{"formula": "WSeTe", "case": "sheet, -2% biaxial strain in its plane", "xc": "WC", "effective mass of electrons [m_e]": 0.49}